trigonal CaYNi2As2 (P-3m1, no. 164), La_Ca defect, sublattice concentration 1/4 | EV93 | mean density of states in a window of roughly ±0.4 eV centred on EF 0.515 states/eV per atom
Hf2TaCo4Ge2Si2 (Imm2) | hybrid DFT (HSE06) (remark: doubtful: it includes the strain energy of another functional's geometry) | enthalpy of mixing ΔH_mix from the Immm end members Ta3Co4Ge2Si2 and Hf3Co4Ge2Si2 -10.99 meV per atom
orthorhombic MgSiN2 (Pna21, no. 33), Mo_Si defect, sublattice concentration 1/8 | DFT-PBEsol | net μ_spin per cell 2 μB | maximum spin magnetic moment on a single atom 1.438 μB
orthorhombic TaPt (110) (Cmcm, no. 63), 8.1 Å thick layer | DFT (r2SCAN) | average nearest-neighbor distance ⟨dNN⟩ 2.636 Å | film thickness measured between the outermost atomic centers 6.871 Å | separation of the closest pair of atoms 2.613 Å
Ag7Cu2 (P-3m1), Pt substituting for Ag (site 2 of 4), 1 in 28 | r²SCAN+SOC | mean density of states in a window of roughly ±0.4 eV centred on EF 0.262 states/eV per atom
monoclinic WMo2S5Te (Cm, no. 8), 2D form, N = 2 layers | HSE12s | calculated energy gap 1.1 eV
orthorhombic Mg2Pd3Cu3 (Pmmm, no. 47), Zn_Cu defect (next to 4 Cu, 4 Mg and 4 Pd), sublattice concentration 1/12 | MACE-MPA-0 (machine-learned potential) | energy of substitution -0.3 eV
monoclinic NiCu (001) (C2/m, no. 12), 15.4 Å thick layer | DFT-PBEsol | E_vac − EF 4.4 eV
Ga2NP, (110) film, about 9 Å thick (on the ordered crystal's own axes) | r²SCAN-L | IP 5.4 eV
orthorhombic In4NP2As (Pmm2, no. 25), Vac_In[0] defect (next to 2 As and 2 P), periodic cell with 32 atoms | hybrid DFT (HSE06) | mean density of states in a window of roughly ±0.4 eV centred on EF 0.197 states/eV per atom
trigonal Ru2Co3 (P3m1, no. 156) | hybrid DFT (HSE06) (remark: doubtful: the run may have ended in a false, metastable or unconverged electronic or spin state) | mean density of states in a window of roughly ±0.4 eV centred on EF 0.451 states/eV per atom | spin polarisation near the Fermi level -13.58 % | maximum spin magnetic moment on a single atom 2.163 μB
monoclinic CsNaMgO2 (001) (C2/c, no. 15), 9.7 Å thick layer | r²SCAN+rVV10 | electron affinity χ 1.3 eV
monoclinic Au5Ag5Sn2 (C2/m, no. 12) | DFT-PBEsol | mean density of states in a window of roughly ±0.4 eV centred on EF 0.284 states/eV per atom
rhombohedral Zr5C3N2 (R-3m, no. 166), H_i[0] defect, 40 atoms per supercell, pure elements as reference | OFR2 (remark: doubtful: it includes the strain energy of another functional's geometry) | ΔEf 1.1 eV
IrPtSn4 (P4/mmm) | DFT (r2SCAN) | formation energy -0.4 eV atom⁻¹
Ta3TiC2Sn2 (P3m1) | HSEsol+SOC | mean density of states in a window of roughly ±0.2 eV centred on EF 0.339 states/eV per atom